{"compound": "Bi5Os2O12", "space_group": "C2/m, #12", "method": "DFT-r2SCAN", "O 2p orbital occupancy per atom": 4.9, "barycentre of the filled part of the O 2p band referenced to the valence band edge Ev [eV]": -4.58}
{"compound": "TaOAt2", "space_group": "C2/m", "method": "r²SCAN+rVV10", "valence band DOS mass [m0]": 0.85, "effective density of states at the valence band edge at 300 K [per cm³]": 2e+19, "VB1–VB2 splitting [eV]": 0.14}
{"compound": "Rb2MgMnCl6", "space_group": "R-3m, #166", "method": "r²SCAN+U+rVV10", "magnetic moment per atom [μB per atom]": 0.00}
{"compound": "YCoRh2Ga4", "space_group": "R-3m", "method": "DFT-r2SCAN", "minimum cobalt–gallium bond distance d_min [Å]": 2.49, "minimum rhodium–gallium bond distance d_min [Å]": 2.51, "minimum yttrium–gallium bond distance d_min [Å]": 2.97}
{"compound": "Li4CrSbO6", "space_group": "C2, #5", "method": "r²SCAN+U", "elastic constant C44 [GPa]": 47.7, "elastic constant C55 [GPa]": 52.3, "elastic constant C66 [GPa]": 95.4, "elastic constant C15 [GPa]": 25.1, "elastic constant C25 [GPa]": -21.1, "elastic constant C35 [GPa]": 2.7}
{"compound": "Au(O2)F4", "space_group": "P-1, #2", "method": "r²SCAN+rVV10", "effective mass of electrons [m0]": 2.20}
{"compound": "Na2Ni2NpSe4", "space_group": "P-1", "method": "DFT-HSE06", "calculated Eg (direct) [eV]": 1.53}
{"compound": "MnZrI6", "space_group": "P-31c, #163", "method": "r²SCAN+U+rVV10", "highest spin moment in any atom-centred sphere [Bohr magnetons]": 4.61}
{"compound": "La3Ni3Zn", "space_group": "Cmcm", "method": "DFT-r2SCAN", "partial DOS of La 5d states at EF per eV and La atom": 0.89, "partial DOS of La 4f states at EF per eV and La atom": 0.095, "partial DOS of Ni 3d states at EF per eV and Ni atom": 0.41, "partial DOS of Zn 3d states at EF per eV and Zn atom": 0.012}
{"compound": "TiPd4Pt3", "space_group": "Immm, #71", "method": "DFT-r2SCAN", "unscreened Drude plasma energy [eV]": 4.12, "minimum unscreened plasma energy over polarizations [eV]": 3.11, "localized surface plasmon resonance quality factor −ε1/ε2 at 633 nm": 0.48, "solar absorptance of an opaque sample [%]": 30, "fraction of daylight transmitted by a 10-nm-thick film [%]": 14, "energy width ΔE of the hyperbolic window [eV]": 0.00}
{"compound": "Sr3CaY3Se8", "space_group": "R-3m, #166", "method": "r²SCAN+rVV10", "minimum yttrium–selenium bond distance d_min [Å]": 2.87, "minimum calcium–selenium bond distance d_min [Å]": 2.94, "minimum strontium–selenium bond distance d_min [Å]": 3.06}
{"compound": "C18H14F4I2N4", "space_group": "C2/m, #12", "method": "r²SCAN+rVV10", "effective electron mass in the b direction [m0]": 12, "electron effective mass at 5° from [10−1] [m0]": 12, "me* (20° from c*) [m0]": 19}